First-principles data

When C6H3Br3N2 (space group Pca21) is calculated with r2SCAN+rVV10 shifted to the HSE06 gap, the photon energy at which the direct absorption coefficient reaches 1 μm⁻¹ is 4.77 eV, the theoretical absorption edge offset above Eg is 0.09 eV, the photon energy at which the direct absorption coefficient reaches 10 μm⁻¹ is 5.25 eV, the direct optical absorption coefficient α at λ = 589 nm is 0.00 per μm and the ideal solar cell efficiency for a 0.5 μm thick absorber with direct absorption only is 0.0 %. We ran r2SCAN meta-GGA on SrAuSn3 (space group Cmmm, No. 65) and found that its energy width ΔE of the hyperbolic window is 0.00 eV and its average imaginary part of the interband relative permittivity (800–2500 nm) is 37.